Calculated properties

At the r2SCAN ΔSCF on r2SCAN+rVV10 geometries level, a surface Al atom (bonded to F and 3 N; 1.7 Å below the adsorbate-free surface's top heavy atom; one of 5 alike) beside intact adsorbed SiH2Cl2 on AlN(0001) slab with three F adatoms per four first-layer Al atoms (coverage 1.00 per nm²) (remark: its lab check passed, but had no case like this; the slab has an unscreened polarization field; at best metastable, as a reacted form is lower; a bond of the surface opens) shows a final-state (screening) contribution to the Al 2p3/2 binding energy shift from the substrate line of 0.43 eV.